Computed values

When SbSCl (space group P21/m) is calculated with r2SCAN+D4, the calculated Kane energy parameter of the lowest vertical band-to-band transition is 0.82 eV.

When SrCaSi (space group Pnma, orthorhombic) is calculated with r2SCAN+rVV10, the DOS effective mass of electrons m_de is 0.38 m₀, the minimum directional electron effective mass is 0.13 m₀, the electron effective mass in the heaviest direction is 0.79 m₀, the CB to CB+1 separation ΔE at the CBM k-point is 0.82 eV, the density of states effective mass of holes m_dh is 1.91 m₀ and the minimum eigenvalue of the hole effective-mass tensor is 0.43 m₀.

We ran DD-r2SCANH with spin-orbit coupling on Cs2PdP2 (space group Cmcm, orthorhombic) and found that its bandgap difference (lowest direct − fundamental, DD-r2SCANH) is 0.24 eV.

We ran HSE06+D3 on ordered Hf0.5Zr0.5S3 (space group Pm, monoclinic) and found that its E_form is -1.42 eV/atom.

When MgPd2In (space group Fm-3m, cubic) is calculated with phonons alone in PBEsol, at 300 K, the electron λ_mfp(300 K) is 15.8 nm.

We ran r²SCAN on Cs2Cu2SnS4 (space group Fddd, orthorhombic) and found that its mass per unit volume is 3.95 g cm⁻³, its energy above the convex hull of competing phases is 8 meV/atom and its E_coh per atom is 3.54 eV/atom.

We ran the Bethe-Salpeter equation (on r2SCAN's bands) on Li4P2S6 (space group P-31m, trigonal) and found that its BSE binding energy of the lowest singlet exciton is 0.297 eV.

When MnF2 (space group P42/nmc, tetragonal) is calculated with r2SCAN+U, the largest site-resolved magnetic moment is 4.31 μ_B, the saturation magnetization is 0.00 T and the energy of the lowest non-ferromagnetic order relative to the ferromagnetic state is -8.4 meV per magnetic atom. As measured, MnF2 (rutile, P42/mnm) has an ordered moment of 5 μB (for Mn).

When Rb2LiAlF6 (space group P63mc) is calculated with r²SCAN, the net spin moment is 0.00 μ_B/atom.

When TcAl3B8 (space group Fmmm, orthorhombic) is calculated with r²SCAN, the mass per unit volume is 4.37 g cm⁻³, the energy above the convex hull of competing phases is 77 meV/atom and the total density of states (TDOS) at E_F is 0.06 per eV per atom.

When LiCa2AgAs2 (space group Pmc21, orthorhombic) is calculated with r²SCAN, the mean atomic volume is 21.1 Å^3/atom.

We ran r2SCAN+rVV10 on AlTaO4 (space group C2/m) and found that its minimum optical phonon frequency at q = 0 is 97 cm-1 and its max. Gamma-point phonon frequency (incl. LO/TO splitting) is 1060 cm-1.

We ran r²SCAN on TaNb2N5 (space group Cmc21) and found that its mean atomic volume is 12.8 Å^3/atom.

We ran r2SCAN+rVV10 on 1T-Lu2CCl2 (space group P-3m1) and found that its net spin moment is 0.00 μ_B/atom.

When Hf2SiO6 (space group Imm2) is calculated with r²SCAN, the static dielectric constant κ is 16.0.

When ordered ScSBr0.5Cl0.5 (space group Pmm2, orthorhombic) is calculated with scattering in proportion to the density of states in r2SCAN with spin-orbit coupling, the n-type Seebeck coefficient S (n = 10²¹ cm⁻³, T = 600 K, τ⁻¹ ∝ DOS) is -147 μV K⁻¹ and the S (p-type, 10²¹ cm⁻³, 600 K, 1/τ ∝ DOS) is -2 μV K⁻¹.